When SnGe$_2$SSe$_5$ (space group No. 8) is calculated with B3PW91 (remark: doubtful: it includes the strain energy of another functional's geometry), the enthalpy of mixing ΔH$_{mix}$ from the P31m end members Sn$_3$SSe$_5$ and Ge$_3$SSe$_5$ is 12.85 meV per atom.